DFT results

## AlN, interstitial N paired with Al-site Sc, charge 0, spin 1/2, about Cs symmetry, nucleus: N with 4 Al at 1.87 to 1.91 Å, 3.01 Å from the atom with the most spin, mean of 2 alike
PBEsol on HSE06 geometries results
isotropic ¹⁴N hyperfine coupling a: 3.08 MHz
axial ¹⁴N hyperfine coupling b (A∥ = a + 2b): 0.81 MHz
quadrupole coupling eQVzz/h of ¹⁴N: 0.23 MHz
net spin on the atom (in its Voronoi cell): 0.015 electrons

## GaN, interstitial Ga paired with Ga-site Cd, charge +1, spin 1/2, about Cs symmetry, nucleus: N with 5 Ga at 2.00 to 2.17 Å, 2.02 Å from the atom with the most spin, mean of 2 alike
DD-PBE0 on HSE06 geometries results
remark: this charge is never the stable one
isotropic ¹⁴N hyperfine coupling a: 34.9 MHz
axial ¹⁴N hyperfine coupling b (A∥ = a + 2b): 2.78 MHz
quadrupole coupling eQVzz/h of ¹⁴N: 0.70 MHz
net spin on the atom (in its Voronoi cell): 0.061 electrons